| formula | case | functional | remark | C_Q (e²qQ/h) of ¹⁷O [MHz] | asymmetry parameter of the nuclear quadrupole interaction |
|---|---|---|---|---|---|
| amorphous InGaZnO4 (cooled at 270 K/ps) | O atom (bonded to 1 In, 1 Ga and 2 Zn; 2.66 Å from the defect) at interstitial H (charge -1; as H on metal; nearest metals Ga at 1.6 Å, Zn at 2.5 Å, Zn at 2.8 Å, Ga at 3.1 Å and Ga at 3.2 Å) | DFT (r2SCAN) | such values missed their lab check; a learned potential made the glass; usually not the lowest form at this charge | 3.87 | 0.20 |